Calculated properties

Co2PtNi2, (001) film, about 8 Å thick ({110} on the underlying tetragonal axes); DFT-LDA; vacuum work function 4.57 eV